Computed values

Compound & Symmetry & Case & Theory & Remark & Result \\
\hline
spinel CdAl2O4 & - & under 4 GPa pressure & WC & - & G_Hill 64.72 GPa; Young's modulus E in the Hill approximation 175.2 GPa; elastic modulus C11 244.9 GPa; elastic modulus C12 177.7 GPa; elastic modulus C44 100.1 GPa \\
HfTiNb2Si4 & Pmmm, No. 47 & - & rMS-RPBEl & - & electronic density of states near the Fermi level (within about 0.2 eV) 0.510 states/eV per atom \\
V8CrFe3 & C2/m, No. 12 & - & DFT (PBEsol) & without LO-TO splitting & ω_max(Γ) 344 cm-1 \\
Ti3SnO8 & P2, No. 3 & ε_[100] = +1.5%, uniaxial & HSE06 hybrid DFT & - & theoretical smallest direct gap 4.132 eV \\
PdPb4 & Ccce, No. 68 & - & r2SCAN meta-GGA & - & atomic volume 28 A^3/atom \\
Sr2PtNiO6 & R-3, No. 148 & (11-20) in-plane biaxial strain of -1% & r2SCAN meta-GGA & - & unit cell dimension c 12.97 angstrom; crystallographic density Dx 7.485 g/cc; mean nearest-neighbor separation 2.035 angstrom; minimum first-shell distance around O 1.916 angstrom; maximum first-shell bond length around oxygen 2.021 angstrom; out-of-plane strain ε⊥ for the (11-20) orientation 1.004 % \\
NaLiZnO2 & P3m1, No. 156 & - & DFT-LDA & - & theoretical smallest direct gap 1.843 eV \\
VMoFe & P4/nmm, No. 129 & - & MACE-MPA-0 (machine-learned potential) & without LO-TO splitting & ω_max(Γ) 303 cm-1 \\